DFT results

Ge1 Sb2 Se2 Te2, nanosheet / HSE / theoretical smallest direct gap 1.055 eV
Al1 La1 Lu1 O6 Sc1 (space group R3), in the ScLaBiAlO6 lattice / LDA / theoretical smallest direct gap 4.385 eV
ordered Hf0.75Zr0.25O2 (space group P1), sheared by +3% between the [010] and [001] axes / r²SCAN / theoretical band gap 4.4 eV
AlSn (space group P-6m2) / GGA-PBE / density 4.763 g/cm³ / mean distance to the nearest neighbour 2.944 Å / lattice constant a 4.276 Å / lattice constant c 3.208 Å / shortest distance from Sn to another atom 2.944 Å
C1 Si1 (space group P63/mmc) / GFN1-xTB (tight binding) / energy relative to the P3m1 structure 855.9 meV/atom
Co1 Rh1 (space group R-3m) / MS2 (remark: doubtful: it includes the strain energy of another functional's geometry) / energy relative to the P-6m2 structure 30.10 meV/atom
Ge3 Si2 Sn1 (space group Cm), Cm atomic arrangement / LAK / formation energy 0.1 eV/atom
Cl2 I2 Na1 Sb1 (space group P3m1), P = 3 GPa / PBE+D3(BJ) / lattice constant a 4.625 Å / lattice constant c 8.691 Å / density 4.841 g/cm³ / mean distance to the nearest neighbour 2.876 Å